First-principles data

## Al8Au3Y3 (space group C2/m)
r2SCAN meta-GGA results
unscreened free-carrier plasma energy ħω_p: 3.34 eV
lowest of the three principal unscreened plasma energies: 2.84 eV
energy of the lowest plasmon mode: 14.16 eV
solar absorptance α_s (opaque): 40 %
luminous transmittance of a 10 nm thick film: 19 %
width of the hyperbolic region: 0.00 eV

## InAu4Sc (space group C2/m)
r2SCAN meta-GGA results
unscreened free-carrier plasma energy ħω_p: 5.06 eV
lowest of the three principal unscreened plasma energies: 4.80 eV
energy of the lowest plasmon mode: 10.86 eV
−ε′/ε″ (633 nm): 0.23
solar absorptance α_s (opaque): 39 %
luminous transmittance of a 10 nm thick film: 21 %

## Rh12BaSi6 (space group R-3m)
r2SCAN meta-GGA results
unscreened free-carrier plasma energy ħω_p: 3.14 eV
lowest of the three principal unscreened plasma energies: 3.08 eV
energy of the lowest plasmon mode: 17.63 eV
solar absorptance α_s (opaque): 44 %
luminous transmittance of a 10 nm thick film: 27 %
width of the hyperbolic region: 0.00 eV

## Sc5Pt4Cu (space group P4/mmm)
r2SCAN meta-GGA results
unscreened free-carrier plasma energy ħω_p: 5.79 eV
lowest of the three principal unscreened plasma energies: 3.38 eV
energy of the lowest plasmon mode: 12.35 eV
−ε′/ε″ (633 nm): 1.0
solar absorptance α_s (opaque): 35 %
luminous transmittance of a 10 nm thick film: 56 %